Simulation summary

At the spin-polarised G0W0 from HSE06 level, CdNiO2 (R-3m) (start: HSE06) shows a height of the lowest empty d state above the conduction band bottom from one-shot GW on top of HSE06 of 1.87 eV.
At the spin-polarised G0W0 from HSE06 level, MoCrO4 (Cmmm, #65) (start: HSE06) shows a height of the lowest empty d state above the conduction band bottom from one-shot GW on top of HSE06 of 0.00 eV.
According to spin-polarised G0W0 from HSE06, MnF2 (Fm-3m) (start: HSE06) has a height of the lowest empty d state above the conduction band bottom from one-shot GW on top of HSE06 of 2.72 eV.
According to spin-polarised G0W0 from HSE06, brannerite-type V2MnO6 has a height of the lowest empty d state above the conduction band bottom from one-shot GW on top of HSE06 of 0.00 eV.
According to spin-polarised G0W0 from HSE06, VLiO2 (C2/m, #12) has a height of the lowest empty d state above the conduction band bottom from one-shot GW on top of HSE06 of 0.00 eV.
According to spin-polarised G0W0 from HSE06, LiMnF4 (P21/c) has a height of the lowest empty d state above the conduction band bottom from one-shot GW on top of HSE06 of 0.00 eV.